monoclinic TaW2Co2NiB3 in P2_1/c, #14, species: O2; r2SCAN; energy given off on taking up O2 7.85 eV per molecule; mass that the first step takes up as O2 6.7 %
Li5IrPd4In6 in F-43m; r2SCAN+rVV10; calculated band gap 0.00 eV
orthorhombic BaCuP in Pnma, #62; r2SCAN; density 4.31 g/cm³; energy above competing phases 73 meV/atom; cohesive energy 3.92 eV/atom
SrZrN2 in P63/mmc; r2SCAN; shear modulus 110 GPa; Young's modulus 269 GPa
orthorhombic Sr2Ag5Zn5 in Pmmm, #47; r2SCAN; formation energy -0.21 eV/atom
orthorhombic Ni3Ga2GeSi3 in Cmce, #64; r2SCAN; volume 13.5 Å³/atom
monoclinic Ca5H2Si2O8 in P2_1/c, #14; r2SCAN; calculated band gap 5.05 eV
Y2SiPoO4 in Pbcm; r2SCAN; shear modulus 54 GPa; Young's modulus 140 GPa
triclinic CaAlCrO4 in P-1, #2; HSE06; calculated least direct gap 5.29 eV
rhombohedral Ca6Cd2As2S5 in R-3m, #166; r2SCAN; shear modulus 38 GPa; Young's modulus 94 GPa
rhombohedral ordered LiTa0.5Nb0.5O3 in R3, #146, neutral missing Ta atom (VTa); r2SCAN; change of the net moment by a vacancy 1 μB
orthorhombic Co5Al3 in Cmmm, #65; r2SCAN; spin polarisation of the current, negative for the minority spin 99 %; lowest plasma frequency of any direction 4.34 eV; highest plasma frequency of any direction 4.97 eV; resistivity times mean free path 16.1 10⁻¹⁶ Ω m²; resistivity times mean free path, along the best axis 14.8 10⁻¹⁶ Ω m²; resistivity times mean free path, along the worst axis 18.3 10⁻¹⁶ Ω m²
tetragonal TaMo7Ge16 in I4/mmm, #139, H interstitial defect (H(i)); r2SCAN; binding energy of one added H atom -0.88 eV; volume that one added H atom takes up 3.5 Å³; change of the cell's net moment with one H atom added 0.00 μB
tetragonal CsPtGa4Sn2 in P4/mmm, #123; r2SCAN; bulk modulus 32 GPa
monoclinic La8Ga16O35Se in C2/m, #12; r2SCANh; magnetic moment 0.00 μB/atom
Y3Ni2RhSb3 in I-4m2; r2SCAN; magnetic moment 0.00 μB/atom
tetragonal Sc4Ge2C in I4/mmm, #139, (0 0 1) surface plane; r2SCAN (remark: on (001), N next to Sc, H to Ge and Sc); barrier to splitting gaseous NH3 in r2SCAN 0.05 eV; barrier to splitting adsorbed NH3 in r2SCAN 1.13 eV; transition-state energy for splitting NH3 in r2SCAN 0.05 eV
trigonal HgO (mercury oxide) in P3_121, #152; the study of doping limits (r2SCAN+rVV10, against HSE06's band edges); p-type doping limit above the valence-band top 0.40 eV; n-type doping limit below the conduction-band bottom -0.47 eV; lower doping limit -0.47 eV
GdHf3Ti8O23Cl in P1; HSE06; calculated band gap 4.32 eV
orthorhombic TiNbAl2 in Cmmm, #65, (1 1 0) surface plane; r2SCAN; surface energy 1.92 J/m2
monoclinic MgNiPt4Zn4 in Pm, #6; r2SCAN; volume 14.0 Å³/atom
tetragonal W7Rh2Ga in P4/mmm, #123; r2SCAN; formation energy -0.06 eV/atom
MgSi4C4O in R3m; r2SCAN+rVV10; density 3.26 g/cm³; energy above competing phases 48 meV/atom; cohesive energy 6.29 eV/atom
rhombohedral Sn2S3 (tin sesquisulfide) in R-3m, #166, (0001) surface plane; r2SCAN+rVV10; work function 5.22 eV [experimental value: Sn2S3 (Pnma): work function = 3.97 eV (single crystal, 300 K, XPS secondary electron cutoff)]